DFT results

compound, space group, method, result
In2SnTe, I-42d, DFT (r2SCAN), "r2SCAN BTE mean free path Λ50 at 50% thermal conductivity accumulation at 300 K 90.6 nm; τ_4ph⁻¹/τ_tot⁻¹ for heat-carrying modes (r2SCAN-BTE, T = 300 K) 19.7 %"
orthorhombic GdScO3, "Pnma, #62", DFT (r2SCAN), "r2SCAN BTE mean free path Λ50 at 50% thermal conductivity accumulation at 300 K 63.0 nm; τ_4ph⁻¹/τ_tot⁻¹ for heat-carrying modes (r2SCAN-BTE, T = 300 K) 11.2 %"
rhombohedral CuGePS, "R3m, #160", r2SCAN+rVV10, "r2SCAN BTE mean free path Λ50 at 50% thermal conductivity accumulation at 300 K 178.9 nm; τ_4ph⁻¹/τ_tot⁻¹ for heat-carrying modes (r2SCAN-BTE, T = 300 K) 13.2 %"
tetragonal TaVO4, "I41md, #109", DFT (r2SCAN), "r2SCAN BTE mean free path Λ50 at 50% thermal conductivity accumulation at 300 K 58.8 nm; τ_4ph⁻¹/τ_tot⁻¹ for heat-carrying modes (r2SCAN-BTE, T = 300 K) 6.3 %"
pyrochlore Lu2Ru2O7, -, DFT (r2SCAN), "r2SCAN BTE mean free path Λ50 at 50% thermal conductivity accumulation at 300 K 42.7 nm; τ_4ph⁻¹/τ_tot⁻¹ for heat-carrying modes (r2SCAN-BTE, T = 300 K) 13.0 %"
tetragonal La6Ge3N2, "I4/mmm, #139", DFT (r2SCAN), "r2SCAN BTE mean free path Λ50 at 50% thermal conductivity accumulation at 300 K 4.6 nm; τ_4ph⁻¹/τ_tot⁻¹ for heat-carrying modes (r2SCAN-BTE, T = 300 K) 14.5 %"
rhombohedral InSbTe2, "R3m, #160", r2SCAN+rVV10, "r2SCAN BTE mean free path Λ50 at 50% thermal conductivity accumulation at 300 K 4.7 nm; τ_4ph⁻¹/τ_tot⁻¹ for heat-carrying modes (r2SCAN-BTE, T = 300 K) 18.3 %; isotope effect P = κ_pure/κ_nat − 1 on the lattice thermal conductivity at 300 K in vdW-corrected r2SCAN 0.21 %"
tetragonal Ba3Nb2O7, "I4/mmm, #139", DFT (r2SCAN), "r2SCAN BTE mean free path Λ50 at 50% thermal conductivity accumulation at 300 K 50.5 nm; τ_4ph⁻¹/τ_tot⁻¹ for heat-carrying modes (r2SCAN-BTE, T = 300 K) 6.8 %"
cubic Pd6Ag2S, "Fm-3m, #225", DFT (r2SCAN), "r2SCAN BTE mean free path Λ50 at 50% thermal conductivity accumulation at 300 K 4.7 nm; τ_4ph⁻¹/τ_tot⁻¹ for heat-carrying modes (r2SCAN-BTE, T = 300 K) 13.7 %"
monoclinic Ba6In2O, "P21/c, #14", DFT (r2SCAN), "r2SCAN BTE mean free path Λ50 at 50% thermal conductivity accumulation at 300 K 2.3 nm; τ_4ph⁻¹/τ_tot⁻¹ for heat-carrying modes (r2SCAN-BTE, T = 300 K) 20.1 %"
Ge2Te3, P-31m, r2SCAN+rVV10, "r2SCAN BTE mean free path Λ50 at 50% thermal conductivity accumulation at 300 K 30.1 nm; τ_4ph⁻¹/τ_tot⁻¹ for heat-carrying modes (r2SCAN-BTE, T = 300 K) 5.8 %"